First-principles data

Mg/Ru(0001) (single adatom) / transition-state theory on r2SCAN+rVV10 (remark: this method missed its lab check on barriers; the program warned about an electronic state; only a scale, as the barrier is under 3 kT) / rate per path of hopping in the easiest direction (25 °C): 1.9e+11 s⁻¹ / rate per path of hopping in the easiest direction (100 °C): 3.2e+11 s⁻¹ / rate per path of hopping in the easiest direction (250 °C): 5.6e+11 s⁻¹ / rate per path of hopping in the easiest direction (400 °C): 7.7e+11 s⁻¹
single Mo adatom on Mo(110) with 25% of the surface-layer atoms replaced by W / transition-state theory on PBEsol with r2SCAN+rVV10's prefactor (remark: not checked against measurements; the added element's arrangement is assumed) / rate per path of hopping in the easiest direction (25 °C): 9.2 s⁻¹ / rate per path of hopping in the easiest direction (100 °C): 1700 s⁻¹ / rate per path of hopping in the easiest direction (250 °C): 680000 s⁻¹ / rate per path of hopping in the easiest direction (400 °C): 1.9e+07 s⁻¹